Calculated properties

* rock-salt BaS (Fm-3m), point defect F_S, in the growth that favours it most: r2SCAN+rVV10 with HSE06 band edges defect formation energy of the +1 charge state for EF at the valence band edge -2.25 eV, defect formation energy of the 0 charge state for EF at the valence band edge 0.83 eV
* CaGa2Se4 (I422), point defect Ga_Se: DD-RSH-CAM (remark: further charges may be stable) transition level ε(+3/+2) measured from the VBM 1.08 eV, transition level ε(+3/+2) measured down from the CBM 2.04 eV, transition level ε(+2/+1) measured from the VBM 1.08 eV, transition level ε(+2/+1) measured down from the CBM 2.04 eV, transition level ε(+1/0) measured from the VBM 2.09 eV, transition level ε(+1/0) measured down from the CBM 1.02 eV
* X1-Lu2SiO5(100), O termination above LuO, from the bulk band edges: r2SCAN CBM depth below vacuum 1.22 eV
* melilite-type Na2LiBe2F7(110), Na termination above 2 F, from the bulk band edges: r2SCAN CBM depth below vacuum 0.79 eV
* Ca3Al2Si3O12 (Ia-3d), point defect N_O, in the growth that favours it most: r2SCAN with HSE06 band edges formation energy ΔEf with the Fermi level at the center of the bandgap 1.99 eV
* BaIrP(110) (P213), Ba termination above BaIrP: r2SCAN Ba surface-atom displacement along the outward normal, referenced to the slab center -0.13 Å
* Pd3Tl2S2 (R-3m), (01-12) surface, ending in PdTl2 over S: r2SCAN workfunction 3.88 eV
* CsMnF4 (P4/n), (110) surface, ending in F over F and CsMn, from the bulk band edges: HSE06 CBM depth below vacuum 3.72 eV